Computed values

* C2SiTa in P-4m2: DFT-PBEsol formation energy 0.21 eV per atom
* MgO3Si in C2/m, +1.5% [010] uniaxial strain: DFT-PBE length of lattice vector a 12.72 angstrom, b lattice parameter 2.963 angstrom, cell length c 5.631 angstrom, D_calc 3.192 g/cc, nearest-neighbor distance averaged over all atoms 1.715 angstrom, min. O–1NN distance 1.604 angstrom; vs observed: unstrained MgO3Si (phase not stated): density 3.28 g/cm³
* O6PbSr2Zr in P4mm, fixed Sr2ZrTiO6 cell: r2SCAN+rVV10 electron effective mass 0.29 mₑ
* HfNi6Zr in P-6m2, -0.5% (10-10) biaxial strain: vdW-DF-C09 electronic density of states near the Fermi level (within about 0.2 eV) 0.244 states/eV per atom
* Pb2SSe in P4/nmm, -1.5% biaxial strain in the (001) plane: DFT-r2SCAN hole effective mass (harmonic mean over directions) 0.136 mₑ, E(ε) − E(0) 6.234 meV per atom, average in-plane normal stress (+ tensile, − compressive) -2.414 GPa
* F5Mn3O in P-1: DFT-PBEsol (remark: not the ground state) electronic density of states near the Fermi level (within about 0.4 eV) 0.184 states/eV per atom, spin polarisation near the Fermi level 99.80 %, highest spin moment of any atom 4.074 Bohr magnetons
* Mo2Se7TeW2 in Pm: PBE+D3(BJ) formation energy -0.55 eV per atom
* cubic CaRuO3 in Pm-3m: DFT-PBEsol (remark: not the ground state; doubtful) total magnetic moment per atom 0.29 μB per atom